Formula  Symmetry  System  Method  Result
CsTi9Sb6Te6  P-31m, #162  -  r2SCAN+rVV10  shear modulus 13 GPa; Young's modulus 35 GPa
ordered ZnGa0.5Al0.5AsS  Pm, #6  -  DFT-r2SCAN  shear modulus 40 GPa; Young's modulus 102 GPa
RbLaO2  P63/mmc, #194  -  r2SCAN+rVV10  energy of formation -2.9 eV per atom
PrB2C2  P4/mbm, #127  -  DFT-r2SCAN  density 5.47 g/cm³; energy above competing phases -99 meV/atom; states at Fermi level 0.19 per eV per atom
Zn3BeS4  Pmn21  (110) surface  r2SCAN+rVV10  surface energy 0.7 J/m²
LuAuZr2N4  P-3m1  -  a learned potential, on a structure that the potential relaxed and DFT didn't  volume by a learned potential, on a structure that it relaxed and DFT didn't 13.59 Å³ per atom; formation energy by a learned potential, on a structure that it relaxed and DFT didn't -1.404 eV per atom; energy above rivals by a learned potential, on a structure that it relaxed and DFT didn't 114 meV per atom
MgRh2Ga(102) surface  P4/mmm, #123  -  DFT-r2SCAN  work function 4.5 eV
Al2TiO5  Amm2, #38  -  DFT-HSE06  calculated band gap 5.0 eV
Ce3O  P4/nmm, #129  -  DFT-PBEsol  bulk modulus 73 GPa
HP-Bi2O3(10-11) surface  P31c, #159  -  DFT-r2SCAN  surface energy 0.4 J/m²
TaNi6Te2  I4mm, #107  -  DFT-r2SCAN  shear modulus 54 GPa; Young's modulus 143 GPa
wurtz-stannite Ag2CdGeS4  -  Pd dopant on an Ag site (Pd_Ag)  the study of a defect (r2SCAN+rVV10, against HSE06's band edges)  defect's formation energy in mid-gap, under the growth that favours it 1.12 eV
Pt4AgAu(001) surface  Cm, #8  -  RPBE  adsorption energy of C by RPBE 3.14 eV; adsorption energy of CH3 by RPBE 0.97 eV; adsorption energy of C less that of CH3 by RPBE 2.17 eV
Ta3Si2  I-42m  (001) surface  DFT-r2SCAN  surface energy 2.2 J/m²
Pb3Bi2S6  R-3m, #166  -  r2SCAN+rVV10  net moment 0.0 μB per atom
Ba6Ca4V6O25  P-3, #147  -  DFT-r2SCAN  volume 16 Å³ per atom
HgSCl  C2/m, #12  -  r2SCAN+rVV10  net moment 0.0 μB per atom
Ti(IO3)4  P-1, #2  -  r2SCAN+rVV10  volume 15 Å³ per atom
Ca12Hf5GeO24  P2/m, #10  -  r2SCAN+U, scaled to measurement  energy of Mn²⁺'s emission from r2SCAN+U 1.62 eV
RbUN2F  P4/mmm, #123  -  DFT-r2SCAN  shear modulus 68 GPa; Young's modulus 170 GPa
CaHgSn2As2  P-3m1, #164  face: (0 0 1)  r2SCAN+rVV10  mean surface energy of the equilibrium shape 0.42 J/m²; share of the equilibrium shape on its main form of face 31 %; flatness of the equilibrium shape 1.49; elongation of the equilibrium shape 1; formation energy of a 5 nm particle -0.390 eV per atom
Co3Ir  P63/mmc  (0001) surface  DFT-r2SCAN  surface energy 2.2 J/m²
Ta2WAgP2S2  P-6m2, #187  -  DFT-PBEsol  energy of formation -0.8 eV per atom
Rh2Bi  Pnma, #62  -  r2SCAN+rVV10  energy of formation 0.0 eV per atom